Task: estimate the DFT-HSE06 result for substitutional Ba on the Mo site in 2H-molybdenum(IV) sulfide (P63/mmc) (remark: a charge may not be stable; the carriers may be the host's own; not converged with the cell's size).
Answer: (2−/1−) double acceptor level below the conduction band 0.16 eV

Q: What does HISS give for interstitial O in amorphous In-Ga-Zn oxide (In:Ga:Zn = 5:1:6) (at a site where it rests at charge 0 as a peroxide ion, with O bonded to Zn at 1.97 Å, Zn at 1.99 Å, and O bonded to In at 2.15 Å, In at 2.24 Å) (remark: a learned potential made the glass; not checked against measurements, and a related check on crystals missed; a single hole may be bound too weakly; one site in one model; includes a lasting rearrangement of the glass; a lower form of another sort isn't counted)?
A: The (2−/1−) double acceptor level below the conduction band is 1.89 eV and the (2−/1−) double acceptor level above the valence band is 1.21 eV.

Q: What does DFT-HSE06 give for Si at an interstitial site in sapphire (aluminium oxide) (remark: a lower state may be missing; the host's gap may be too narrow; this method missed its lab check)?
A: The (4−/2−) transition level below the conduction band is 0.88 eV.

Q: What does DD-PBE0 give for interstitial hydrogen in amorphous indium tungsten oxide (In:W = 14:1) (156-atom cell, configuration 2) (remark: a learned potential made the glass; not checked against measurements)?
A: The +1/-1 charge-state transition level measured downward from the CBM (each charge at its preferred site, non-hydride configurations excluded at -1) is -0.60 eV and the (+1/-1) charge transition level below the conduction band minimum, between the most stable site of each charge state is -0.36 eV.

Q: What does HSE06 (relaxed in HSE06) give for H_i in amorphous SnO2 (156-atom cell, configuration 3) (remark: a learned potential made the glass; not checked against measurements; the RPA puts such levels lower in energy)?
A: The +1/-1 charge-state transition level measured downward from the CBM (each charge at its preferred site, non-hydride configurations excluded at -1) is -1.33 eV and the (+1/-1) charge transition level below the conduction band minimum, between the most stable site of each charge state is -0.87 eV.

Task: estimate the HSE06 (relaxed in HSE06) result for interstitial oxygen in amorphous indium gallium oxide (In:Ga = 1:5) (at a site where it rests at charge 0 as a peroxide ion, with O bonded to Ga at 1.86 Å, Ga at 2.35 Å, and O bonded to Ga at 2.04 Å, Ga at 2.19 Å, In at 2.32 Å) (remark: a learned potential made the glass; not checked against measurements, and a related check on crystals missed; one site in one model; includes a lasting rearrangement of the glass).
Answer: (1−/0) acceptor level below the conduction band 0.95 eV, (2−/1−) double acceptor level below the conduction band 1.86 eV, (2−/0) transition level above the valence band 1.92 eV, (1−/0) acceptor level above the valence band 2.38 eV and (2−/1−) double acceptor level above the valence band 1.46 eV

Q: What does DFT-r2SCAN give for interstitial H in amorphous In-Ga-Sn-Zn oxide (In:Ga:Sn:Zn = 2:1:1:2) (averaged over samples) (remark: a learned potential made the glass; not checked against measurements; the RPA puts such levels lower in energy)?
A: The +1/-1 charge-state transition level measured downward from the CBM (each charge at its preferred site, non-hydride configurations excluded at -1) is -1.24 eV.

Q: What does DFT-r2SCAN give for interstitial hydrogen in amorphous indium tin oxide (In:Sn = 9:1) (site mean) (remark: a learned potential made the glass; not checked against measurements; the RPA puts such levels lower in energy)?
A: The position of the (+1/-1) defect level below the bottom of the conduction band (hydride centres only in the -1 state) is -1.60 eV.

Q: What does DD-PBE0 give for H interstitial in amorphous In-Sn-Zn-O (In:Sn:Zn = 4:1:1) (averaged over samples) (remark: a learned potential made the glass; not checked against measurements; some of its traps are shallow in r2SCAN, and may ionise in a larger cell)?
A: The (+1/-1) charge transition level below the conduction band minimum, between the most stable site of each charge state is -0.70 eV.

Task: estimate the DFT-HSE06 result for V_O defect in amorphous In-Ga-Zn oxide, In/Ga/Zn = 1/1/4 (mean for 4 oxygen sites, each surrounded by 1 In, 1 Ga and 1 Zn) (remark: a learned potential made the glass; not checked against measurements; the RPA puts such levels lower in energy; some of its traps are shallow in r2SCAN, and may ionise in a larger cell).
Answer: E_C − ε(+2/0) after any downhill hop in each charge state -0.12 eV

Q: What does r2SCAN+rVV10 give for Cd_BV_N centre in freestanding single-layer hexagonal BN (remark: the conduction band edge is a weakly bound state; such values missed their lab check)?
A: The (0/1+) donor level below the conduction band is 5.71 eV and the (1−/0) acceptor level below the conduction band is 0.95 eV.

Q: What does DFT-HSE06 give for F on O's site in amorphous Ga-Zn oxide (Ga:Zn = 1:2) (at an O site originally bonded to Ga at 1.77 Å, Zn at 1.90 Å, Zn at 1.96 Å) (remark: a learned potential made the glass; not checked against measurements; one site in one model; the ion has left its site, so it's more like an interstitial near a neutral vacancy)?
A: The (1−/1+) transition level below the conduction band is -0.42 eV.

Task: estimate the DD-PBE0 result for H interstitial in amorphous In-Ga-Sn-O (In:Ga:Sn = 4:1:1) (155-atom cell, configuration 4) (remark: a learned potential made the glass; not checked against measurements).
Answer: +1/-1 charge-state transition level measured downward from the CBM (each charge at its preferred site, non-hydride configurations excluded at -1) -0.98 eV and (+1/-1) charge transition level below the conduction band minimum, between the most stable site of each charge state -0.77 eV

Q: What does DD-RSH-CAM give for W on Ti's site in tetragonal PbTiO3 (P4mm) (remark: spin-orbit coupling matters here, and is left out; less sure for a partly filled d or f shell)?
A: The (0/1+) donor level below the conduction band is 0.38 eV.

Task: estimate the DD-PBE0 result for interstitial hydrogen in amorphous indium titanium oxide (In:Ti = 5:1) (155-atom cell, configuration 5) (remark: a learned potential made the glass; not checked against measurements).
Answer: +1/-1 charge-state transition level measured downward from the CBM (each charge at its preferred site, non-hydride configurations excluded at -1) -0.63 eV and (+1/-1) charge transition level below the conduction band minimum, between the most stable site of each charge state -0.27 eV

Task: estimate the HISS result for the N dopant at the O site of amorphous Ga-Zn-O with cation ratio Ga:Zn = 2:1 (O site, originally CN = 3 with r(O–Ga) = 1.80, 1.84 Å and r(O–Zn) = 2.13 Å) (remark: a learned potential made the glass; not checked against measurements, and a related check on crystals missed; a single hole may be bound too weakly; one site in one model; includes a lasting rearrangement of the glass).
Answer: (0/1+) donor level below the conduction band 1.99 eV, (1−/0) acceptor level below the conduction band 1.68 eV, (0/1+) donor level above the valence band 1.80 eV and (1−/0) acceptor level above the valence band 2.11 eV

Q: What does DFT-HSE06 give for a single H substituting for one O in amorphous In–Ge oxide of composition In:Ge = 5:1 (averaged over 3 sites with In2Ge1 surroundings) (remark: a learned potential made the glass; not checked against measurements; the RPA puts such levels lower in energy; some of its traps are shallow in r2SCAN, and may ionise in a larger cell)?
A: The (1−/1+) transition level below the conduction band is -0.74 eV and the E_C − ε(+1/-1) after any downhill hop in each charge state is -1.05 eV.

Q: What does HSE06 (relaxed in HSE06) give for oxygen interstitial in low-density a-InGaZnO4 with a density of 5.53 g cm⁻³ (site hosting a peroxo group at defect charge 0, one O having Zn and In neighbors at 1.96 and 2.13 Å respectively, its partner three In at 2.18, 2.24 and 2.33 Å) (remark: a learned potential made the glass; not checked against measurements, and a related check on crystals missed; one site in one model; includes a lasting rearrangement of the glass)?
A: The (1−/0) acceptor level below the conduction band is 0.51 eV, the (2−/0) transition level above the valence band is 1.70 eV and the (1−/0) acceptor level above the valence band is 2.14 eV.

Task: estimate the DFT-r2SCAN result for interstitial hydrogen in amorphous indium lanthanum oxide (In:La = 5:1) (site mean) (remark: a learned potential made the glass; not checked against measurements; the RPA puts such levels lower in energy).
Answer: position of the (+1/-1) defect level below the bottom of the conduction band (hydride centres only in the -1 state) -1.06 eV

Task: estimate the DFT-r2SCAN result for O_i in amorphous In2O3 (at a site where it rests at charge 0 as a peroxide ion, with O bonded to In at 2.20 Å, In at 2.49 Å, In at 2.58 Å, In at 2.65 Å, and O bonded to In at 2.21 Å, In at 2.27 Å, In at 2.31 Å) (remark: a learned potential made the glass; not checked against measurements, and a related check on crystals missed; a single hole may be bound too weakly; one site in one model; a lower form of another sort isn't counted).
Answer: (1−/0) acceptor level below the conduction band 0.02 eV, (2−/1−) double acceptor level below the conduction band 0.78 eV, (1−/0) acceptor level above the valence band 0.93 eV and (2−/1−) double acceptor level above the valence band 0.17 eV

Task: estimate the DFT-HSE06 result for O interstitial in amorphous In-Ga-Zn-O (In:Ga:Zn = 3:2:1) (where the defect of charge 0 is a peroxide species, first O coordinated to Ga at 1.88 Å and In at 2.26 Å, second to In at 2.10 and 2.24 Å) (remark: a learned potential made the glass; not checked against measurements, and a related check on crystals missed; a single hole may be bound too weakly; one site in one model).
Answer: (1−/0) acceptor level below the conduction band 0.20 eV, (2−/1−) double acceptor level below the conduction band 1.52 eV, (1−/0) acceptor level above the valence band 2.22 eV and (2−/1−) double acceptor level above the valence band 0.89 eV

Q: What does HSE06 (relaxed in HSE06) give for F_O in amorphous In-Ga-Zn-O (In:Ga:Zn = 1:2:1) (O site, original bond lengths 1.84 Å (Ga), 1.92 Å (Zn), 2.10 Å (In)) (remark: a learned potential made the glass; not checked against measurements; one site in one model; one of its charges may have a lower form; includes a lasting rearrangement of the glass)?
A: The (1−/1+) transition level below the conduction band is -0.58 eV.

Q: What does HISS give for interstitial O in amorphous In-Ga-Zn oxide (In:Ga:Zn = 1:1:2) (at a site where it rests at charge 0 as a peroxide ion, with O bonded to Zn at 1.97 Å, In at 2.17 Å, and O bonded to Zn at 2.06 Å, Zn at 2.06 Å, Zn at 2.41 Å) (remark: a learned potential made the glass; not checked against measurements, and a related check on crystals missed; one site in one model)?
A: The (2−/0) transition level below the conduction band is 1.25 eV and the (2−/0) transition level above the valence band is 2.22 eV.

Q: What does HISS give for an O vacancy in amorphous In-Ga oxide (In:Ga = 1:1) (180-atom sample no. 2) (remark: a learned potential made the glass; not checked against measurements)?
A: The (+2/0) charge transition level below the conduction band minimum, between the most stable site of each charge state is 0.06 eV.